crystal, symmetry, case, method, Fermi surface complexity factor at 300 K for an electron concentration of 10²⁰ cm⁻³, n-type power factor anisotropy at 300 K (best-axis peak over worst-axis value at the same doping), "N_v*K* for holes (p = 10²⁰ cm⁻³, T = 300 K)", p-type PF_best/PF_worst at 300 K and the optimal doping for the best axis
Ba2AuBi, Fm-3m, "temperature: 300, doping: 20", r2SCAN, 10.2, 1.0, 6.8, 1.0